Calculated properties

1. PdNi2B (space group Cmcm), Cl substituting for B, 1 in 6: BEEF-vdW substitution energy 2.81 eV
2. Nb2AlC MAX phase (space group #194), substitutional silver on the aluminum site (AgAl), substituted fraction x = 1/8: r²SCAN (remark: doubtful) substitution energy 1.65 eV
3. monoclinic Y3Ir2Pd (space group #12), substitutional nickel on the palladium site (NiPd), substituted fraction x = 1/4: optB88-vdW (remark: doubtful: it includes the strain energy of another functional's geometry) substitution energy 1.09 eV
4. orthorhombic URh2Ge2 (space group #67), substitutional arsenic on the germanium site (AsGe) (5-fold site), substituted fraction x = 1/12: SOGGA11 (remark: not the ground state; doubtful: it includes the strain energy of another functional's geometry) substitution energy -0.31 eV